formula, space group, system, lab value, theory, remark, result
monoclinic InGaAlN3, "P2_1, monoclinic", -, -, DFT-LDA, -, closest atom–atom distance 1.878 angstrom
rhombohedral IrRu3Se8, "R-3, rhombohedral", -, -, MACE-MPA-0 (machine-learned potential), -, V/N 18 Å³ per atom
PdNiGe2, Pmn21, -, -, DFT (PBEsol), -, enthalpy of formation -0.4 eV/atom
schafarzikite-type zinc antimonite, -, "neutral O vacancy defect (Vac_O) (next to 2 Sb and 1 Zn), 28-atom cell", -, DFT (PBE), -, average outward displacement of the defect's nearest neighbors -0.069 angstrom; maximum atomic displacement in the host lattice 0.213 angstrom
fluorite-type cobalt disilicide(110) surface, "Fm-3m, cubic", 15.0 Å film, CoSi2 (Fm-3m): work function 4.4 eV (approximate mid-value of reported values), DFT (PBE), -, WF 5.0 eV
rhombohedral La2ScAlO6(11-20) surface, "R-3, rhombohedral", 8.3 Å film, -, DFT (PBEsol), -, specific surface energy 1.2 J/m^2
ThTiB4, Cmmm, "neutral B vacancy (site 1 of 3), 24-atom cell, from the pure elements", -, DFT (PBEsol), -, formation enthalpy 3.1 eV
monoclinic Ni2Cu5(100) surface, "C2/m, monoclinic", 12.3 Å film, -, DFT (PBEsol), -, DOS within ~0.2 eV of EF 0.616 states/eV per atom
CuPt-type In0.5Ga0.5As, -, "Pb incorporated on the In sublattice (Pb_In), 1 in 7", -, MACE-MPA-0 (machine-learned potential), -, ΔE_sub 1.0 eV
trigonal Ta2Mo2SSe7, "P3m1, trigonal", "neutral Ta vacancy defect (Vac_Ta) (next to 3 S and 3 Se), 36-atom cell", -, r2SCAN meta-GGA, -, DOS within ~0.4 eV of EF 0.268 states/eV per atom
tetragonal ordered CdS0.5Se0.5, "P4/nmm, tetragonal", "Cl incorporated on the S sublattice (Cl_S), 1 in 8", -, r2SCAN+rVV10, -, ΔE_sub -0.7 eV
Mg2CdC3N6, C2/m, -, -, DFT (PBEsol), -, polycrystalline longitudinal sound velocity 6.405 km/s; shear sound speed (polycrystalline) 2.879 km/s; elastic Debye temperature θD 427.7 K
orthorhombic GeSc2Se2Te2, "Imm2, orthorhombic", -, -, DFT-LDA, -, V/N 25 Å³ per atom
orthorhombic Pb3HgSeTe3, "Amm2, orthorhombic", -, -, DFT (PBE), -, calculated bandgap energy 0.2 eV
trigonal WSeTe, "P-3m1, trigonal", "two-dimensional crystal, 1 layer", -, PET-MAD-S 1.6+D3(BJ) (machine-learned potential), -, cleavage energy 0.4 J/m^2
monoclinic TiW(100) surface, "P2_1/m, monoclinic", 10.9 Å film, -, EAM (force field), -, specific surface energy 2.3 J/m^2
tetragonal TaMoN(100) surface, "P4/nmm, tetragonal", 4.6 Å film, -, DFT (PBE), -, WF 4.1 eV
orthorhombic sodium tantalate, "Pnma, orthorhombic", -, "a = 3.881 Å (perovskite, pseudocubic one-formula cell, on the paper's own axes), density 7.119 g/cm³ (perovskite type, X-ray cell volume)", DFT (PBEsol), -, a-axis lattice constant 5.532 angstrom; unit cell dimension b 7.787 angstrom; unit cell dimension c 5.471 angstrom; density ρ 7.100 g/cm3; mean NN distance 2.066 angstrom; closest atom–atom distance 1.982 angstrom
TaB, Cmcm, "(001) surface, 7.9 Å film", TaB (Cmcm): work function 2.9 eV, r2SCAN meta-GGA, -, WF 3.6 eV
triclinic Cd8Zn4SeS7Te4, "P1, triclinic", -, -, revPBE+D3(BJ), -, calculated bandgap energy 0.9 eV
hexagonal Mg2PCl(11-20) surface, "P-6m2, hexagonal", 13.4 Å film, -, r2SCAN meta-GGA, -, CBM depth below vacuum 3.1 eV
monoclinic Zn3Si2GeN6, "C2/m, monoclinic", -, -, DFT (PBEsol), -, V/N 9 Å³ per atom
thortveitite-type scandium disilicate(110) surface, -, 15.2 Å film, -, DFT (PBEsol), -, specific surface energy 1.0 J/m^2
tetragonal RuNiSi4(101) surface, "P4/mmm, tetragonal", 12.7 Å film, -, DFT (PBEsol), "doubtful: the cells may differ in a second way, such as a distortion that only some of them made, so their differences needn't come from the stated change", specific surface energy 1.2 J/m^2